tetra-auricupride (AuCu), P = 6 GPa / PBE / ρ_0λ within the basal plane 7.908 10⁻¹⁶ Ω m² / c-axis resistivity scaling figure of merit (ρ_0λ) 8.917 10⁻¹⁶ Ω m²
CuIr (P6̄m2) / PBE / ρ_0λ within the basal plane 6.023 10⁻¹⁶ Ω m² / c-axis resistivity scaling figure of merit (ρ_0λ) 8.969 10⁻¹⁶ Ω m² / Poisson's ratio (Voigt–Reuss–Hill average) 0.335 / longitudinal wave velocity of the polycrystalline aggregate 4.730 km s⁻¹ / polycrystalline shear wave velocity 2.354 km s⁻¹ / Debye temperature from elastic constants 329.9 K
In (I4/mmm) / WC / ρ_0λ within the basal plane 6.792 10⁻¹⁶ Ω m² / c-axis resistivity scaling figure of merit (ρ_0λ) 7.566 10⁻¹⁶ Ω m²
CNNbW (P3m1) / PBE / ρ_0λ within the basal plane 20.92 10⁻¹⁶ Ω m² / c-axis resistivity scaling figure of merit (ρ_0λ) 22.05 10⁻¹⁶ Ω m²